HISS predicts that a Ba3Ge4(010) slab [Immm] (7.5 Å thick film) (remark: doubtful: it includes the strain energy of another functional's geometry) has a surface energy of 0.79 J/m2.
r2SCAN+rVV10 gives the (010) surface of MgCd2O3 [Cc] (10.4 Å film) a surface energy of 1.31 J/m2.
PET-OMAD-S (machine-learned potential) gives an Au8Zn2Sn(110) slab [C2/m] (7.7 Å thick film) (remark: doubtful: the cells may differ in a second way, such as a distortion that only some of them made, so their differences needn't come from the stated change) a surface energy of 0.94 J/m2.
r²SCAN gives a Ca3PbH2(110) slab [Cmcm] (6.9 Å thick film) a surface energy of 0.85 J/m2.
PET-OMat-S (machine-learned potential) gives a PuCoC2(010) slab [Amm2] (9.0 Å thick film) a surface energy of 2.19 J/m2.
vdW-DF-cx predicts that the (110) surface of inverse Heusler Mn2CoGe [F-43m] (8.0 Å film) (remark: doubtful: it includes the strain energy of another functional's geometry) has a surface energy of 2.61 J/m2.
LDA predicts that a RhPdZnGa(110) slab [P4mm] (10.7 Å thick film) (remark: doubtful: it includes the strain energy of another functional's geometry) has a surface energy of 1.59 J/m2.
r²SCAN predicts that the (110) surface of La4Ag3Cu [P4/mmm] (5.2 Å film) has a surface energy of 0.82 J/m2.
HSE gives a Ca2ScO3(001) slab [Immm] (4.9 Å thick film) (remark: doubtful: it includes the strain energy of another functional's geometry) a surface energy of 0.74 J/m2.
r²SCAN predicts that a Fe7Pt6(10-11) slab [R-3m] (4.1 Å thick film) (remark: doubtful: it includes the strain energy of another functional's geometry) has a surface energy of 1.95 J/m2.
PET-MAD-S 1.6 (machine-learned potential) gives a barium hexafluoroplumbate(11-20) slab [R-3] (11.1 Å thick film) a surface energy of 0.29 J/m2.
MACE-MPA-0 (machine-learned potential) predicts that a Ni3Sn2Sb(100) slab [Cmcm] (5.9 Å thick film) has a surface energy of 1.12 J/m2.